First-principles data

At the r2SCAN+DMFT at 600 K with a fixed double counting, paramagnetic level, FeNiGe in Cmcm (double counting: fixed, bands: r2scan, kelvin: 600) shows a DMFT-calculated electronic gap of the paramagnet of 0.0 eV and a largest long-time local moment (z component, paramagnetic DMFT) of 1.66 μB.

At the r2SCAN+DMFT at 600 K with a fixed double counting, paramagnetic level, Co8Sn in I4/mmm (double counting: fixed, bands: r2scan, kelvin: 600) shows a DMFT-calculated electronic gap of the paramagnet of 0.0 eV, a largest long-time local moment (z component, paramagnetic DMFT) of 0.63 μB and a largest instantaneous local magnetic moment along one axis from DMFT of 1.54 μB.

According to r2SCAN+DMFT at 600 K with a fixed double counting, paramagnetic, Pr3Lu3CrSbTe in P-6 (double counting: fixed, bands: r2scan, kelvin: 600) (remark: 4f levels left out; 4f moments left out) has a DMFT-calculated electronic gap of the paramagnet of 0.0 eV, a DMFT mass enhancement of 1.38, a DMFT-calculated electronic heat capacity coefficient per f.u. of 30.8 mJ/(mol K²), a long-time μ_loc (DMFT) of 1.57 μB and an equal-time local moment from DMFT of 2.71 μB.

According to PBEsol+DMFT at 600 K with a fixed double counting, paramagnetic, CrRh4 in R-3m (double counting: fixed, bands: pbesol, kelvin: 600) has a DMFT-calculated electronic gap of the paramagnet of 0.0 eV, a DMFT mass enhancement of 1.52, a DMFT-calculated electronic heat capacity coefficient per f.u. of 23.2 mJ/(mol K²), a long-time μ_loc (DMFT) of 1.18 μB and an equal-time local moment from DMFT of 2.48 μB.

According to PBEsol+DMFT at 600 K with a fixed double counting, paramagnetic, Ti6CN2 in P4_2/mnm has a DMFT-calculated electronic gap of the paramagnet of 0.0 eV, a DMFT mass enhancement of 1.17, a DMFT-calculated electronic heat capacity coefficient per f.u. of 11.9 mJ/(mol K²), a largest instantaneous local magnetic moment along one axis from DMFT of 1.57 μB and a largest long-time local moment (z component, paramagnetic DMFT) of 0.09 μB.

At the r2SCAN+DMFT at 600 K with a fixed double counting, paramagnetic level, YVSi in Pnma (double counting: fixed, bands: r2scan, kelvin: 600) shows a DMFT-calculated electronic gap of the paramagnet of 0.0 eV, a largest long-time local moment (z component, paramagnetic DMFT) of 1.04 μB and a largest instantaneous local magnetic moment along one axis from DMFT of 2.15 μB.

At the PBEsol+DMFT at 600 K with a fixed double counting, paramagnetic level, Nb3CrSb8 in Pm (double counting: fixed, bands: pbesol, kelvin: 600) shows a DMFT-calculated electronic gap of the paramagnet of 0.0 eV, a largest long-time local moment (z component, paramagnetic DMFT) of 2.62 μB and a largest instantaneous local magnetic moment along one axis from DMFT of 3.17 μB.

According to r2SCAN+DMFT at 600 K, paramagnetic, NaSr5Ti4V2N12 in P4mm (double counting: following, bands: r2scan, kelvin: 600) has a DMFT-calculated electronic gap of the paramagnet of 0.0 eV, a largest long-time local moment (z component, paramagnetic DMFT) of 0.46 μB and a largest instantaneous local magnetic moment along one axis from DMFT of 1.66 μB.

At the r2SCAN+DMFT at 600 K with a fixed double counting, paramagnetic level, CoPd7As2 in I4/mmm (double counting: fixed, bands: r2scan, kelvin: 600) shows a DMFT-calculated electronic gap of the paramagnet of 0.0 eV, a largest long-time local moment (z component, paramagnetic DMFT) of 1.88 μB and a largest instantaneous local magnetic moment along one axis from DMFT of 1.97 μB.

According to r2SCAN+DMFT at 600 K with a fixed double counting, paramagnetic, K3Fe2Co4As6 in C2/m (double counting: fixed, kelvin: 600) has a DMFT-calculated electronic gap of the paramagnet of 0.0 eV, a largest long-time local moment (z component, paramagnetic DMFT) of 0.64 μB and a largest instantaneous local magnetic moment along one axis from DMFT of 1.98 μB.

At the PBEsol+DMFT at 600 K with a fixed double counting, paramagnetic level, Fe3Ni2Cu3 in P2/m shows a DMFT-calculated electronic gap of the paramagnet of 0.0 eV, a largest instantaneous local magnetic moment along one axis from DMFT of 2.58 μB and a largest long-time local moment (z component, paramagnetic DMFT) of 2.25 μB.

According to r2SCAN+DMFT at 600 K with a fixed double counting, paramagnetic, Ti4MnAl3 in P4/mmm (double counting: fixed, bands: r2scan, kelvin: 600) has a DMFT-calculated electronic gap of the paramagnet of 0.0 eV, a DMFT mass enhancement of 1.25, a DMFT-calculated electronic heat capacity coefficient per f.u. of 27.7 mJ/(mol K²), a largest long-time local moment (z component, paramagnetic DMFT) of 0.27 μB and a largest instantaneous local magnetic moment along one axis from DMFT of 1.75 μB.

According to r2SCAN+DMFT at 600 K with a fixed double counting, paramagnetic, Fe7CuAl14 in P4/mmm (double counting: fixed, bands: r2scan, kelvin: 600) has a DMFT-calculated electronic gap of the paramagnet of 0.0 eV, a DMFT mass enhancement of 1.16, a DMFT-calculated electronic heat capacity coefficient per f.u. of 4.3 mJ/(mol K²), a largest long-time local moment (z component, paramagnetic DMFT) of 0.08 μB and a largest instantaneous local magnetic moment along one axis from DMFT of 1.54 μB.

At the PBEsol+DMFT at 600 K with a fixed double counting, paramagnetic level, MnFe11B6 in Fmm2 (double counting: fixed, bands: pbesol, kelvin: 600) shows a DMFT-calculated electronic gap of the paramagnet of 0.0 eV, a DMFT mass enhancement of 2.45, a DMFT-calculated electronic heat capacity coefficient per f.u. of 252.0 mJ/(mol K²), a long-time μ_loc (DMFT) of 1.38 μB and an equal-time local moment from DMFT of 2.38 μB.

According to r2SCAN+DMFT at 600 K with a fixed double counting, paramagnetic, ordered Li2BaFeAlAs2.5P0.5 in Pmm2 (double counting: fixed, bands: r2scan, kelvin: 600) has a DMFT-calculated electronic gap of the paramagnet of 0.0 eV, a largest long-time local moment (z component, paramagnetic DMFT) of 0.80 μB and a largest instantaneous local magnetic moment along one axis from DMFT of 2.02 μB.

According to r2SCAN+DMFT at 600 K with a fixed double counting, paramagnetic, ZrFe2Si2 in I4/mmm (double counting: fixed, bands: r2scan, kelvin: 600) has a DMFT-calculated electronic gap of the paramagnet of 0.0 eV, a DMFT mass enhancement of 1.30, a DMFT-calculated electronic heat capacity coefficient per f.u. of 8.5 mJ/(mol K²), a largest long-time local moment (z component, paramagnetic DMFT) of 0.19 μB and a largest instantaneous local magnetic moment along one axis from DMFT of 1.62 μB.